Calculated properties

* TiN (100), bare, reaction Ru(acac)2(CO)2 → C12H13O6Ru* + H* (by C-H scission, with the H going to the surface's N; Ru(acac)2(CO)2 = bis(acetylacetonato)dicarbonylruthenium) at a full inhibitor layer of butanethiol (bound by BuSH → C4H9S* + ½ H2; 5.6 per nm²), 1.78 nm² of surface per supercell: r²SCAN+rVV10 (remark: not checked against measurements; from a constrained structure, not a true saddle; the inhibitors move aside, over an unknown barrier; the reference layer relaxed to a lower form) transition-state energy referenced to the reactants at infinite separation 5.06 eV, ΔE‡ (from the adsorbed state) 5.53 eV, transition-state destabilization by the inhibitor (positive if raised), inhibited minus uninhibited surface at their respective best sites 7.30 eV
* bare copper(111), (1,3-cyclohexadiene)(methylcyclopentadienyl)iridium adsorbed on a full inhibitor layer of aniline (bound by aniline → C6H6N* + ½ H2; 5.4 per nm²), less one molecule per cell,, 1.48 nm² of surface per supercell: optB88-vdW//r²SCAN+rVV10 (remark: not checked against measurements) E_ads of the molecule (negative = bound) -0.79 eV
* disordered RuO2 layer on Ru(0001), with 3.8 OH per nm² (a model of ruthenium's native oxide), reaction RuCp2 → Ru(C5H5)* + C5H5* (RuCp2 = bis(cyclopentadienyl)ruthenium), 1.57 nm² periodic slab, gas held at 10 Pa: transition-state theory on r²SCAN+rVV10 (remark: this method missed its lab check on sticking probabilities; a lower path may exist; a structure isn't fully relaxed; one patch of a glass that a learned potential made; the saddle may be that of another motion) Arrhenius activation energy of the reaction from the adsorbed state at 250 °C 1.53 eV, log10 of the forward prefactor in s⁻¹ at 250 °C, with the adsorbed state as the initial state 13.7, log10 k_fwd (k_fwd in s⁻¹, adsorbed reactant) at 250 °C -1.0, log10(k_rev/s⁻¹) at 250 °C 2.7, log10 of forward reaction events per site per second at 250 °C, disregarding the reverse reaction -3.9
* amorphous Si3N4 with 4.3 NH2 and 4.3 NH per nm², reaction N-H* + Mn(iPr-amd)2 → N-Mn(iPr-amd)* + HiPr-amd (Mn(iPr-amd)2 = bis(N,N'-diisopropylacetamidinato)manganese), 2.33 nm² cell, gas at 10 Pa: transition-state theory on optB88-vdW//r²SCAN+rVV10 (remark: r2SCAN+rVV10 missed its lab check on sticking probabilities; a higher saddle may lie on the way; its edge-sharing tetrahedra may be unusually reactive; one patch of a glass that a learned potential made; the adsorbed molecule has a nearly broken bond; the slab has a lower form) Arrhenius activation energy of the reaction from the adsorbed state at 250 °C 0.07 eV, log10 k_fwd (k_fwd in s⁻¹, adsorbed reactant) at 250 °C 12.2
* amorphous SiO2 with 4.1×10¹⁴ OH/cm², reaction O-H* + MoO2Cl2 → O-MoO2Cl* + HCl at a full inhibitor layer of octylphosphonic acid (bound by OctPO3H2 + OH* → PC8H18O3* + H2O; 4.1 per nm²), less one molecule per cell,, 1.45 nm² of surface per supercell: r²SCAN+rVV10 (remark: one patch of a glass that a learned potential made; the reference layer relaxed to a lower form; the slab has a lower form) dTS(H–Cl), reacting atoms 1.52 Å, dTS(Mo–O), reacting atoms 2.09 Å, dTS(O–H), reacting atoms 1.24 Å, dTS(Mo–Cl), reacting atoms 2.93 Å
* bare tantalum(110), reaction Hf(NMe2)4 → HfC6H18N3* + C2H5N* + H* (in which further bonds part too; Hf(NMe2)4 = tetrakis(dimethylamido)hafnium), 1.23 nm² of surface per supercell: r²SCAN+rVV10 net Bader charge of the reacting Ta atom at the TS 0.04 e, net Bader charge of the reacting Hf atom at the TS 1.94 e, net Bader charge of the reacting N atom at the TS -1.26 e
* amorphous HfO2 with 6.7×10¹⁴ OH/cm², reaction O-H* + ZrCl4 → O-ZrCl3* + HCl at a full inhibitor layer of butanethiol (bound by BuSH + OH* → C4H9S* + H2O; 3.3 per nm²), less one molecule per cell,, 1.19 nm² of surface per supercell: optB88-vdW//r²SCAN+rVV10 (remark: not checked against measurements; one patch of a glass that a learned potential made) ΔEr for forming the adsorbed products from the non-interacting reactants -0.83 eV
* AlN(0001), with NH2 on three in four of the top Al atoms and NH3 on the rest, carrying the product of Ru(chd)(CO)3 → Ru(chd)(CO)2* + CO, reaction Ru(chd)(CO)2* + H2 → Ru(chd)(CO)2(H2) (which leaves the surface), 1.00 nm² of surface per supercell: r²SCAN+rVV10 (remark: the polar slab has an unscreened field; the surface rearranged as it relaxed) dTS(Ru–H) of the bond formed in the reaction 2.55 Å, dTS(Ru–N) of the bond cleaved in the reaction 2.44 Å, lower bound on the imaginary frequency of the transition state 103 1/cm, ZPE correction to the transition-state energy, relative to the separated reactants 0.04 eV